We ran PET-OMAD-S (machine-learned potential) on a (110) slab of Ba4SbBr5 in C2/m (film thickness 19.0 Å) and found that its surface energy σ is 0.29 J/m2.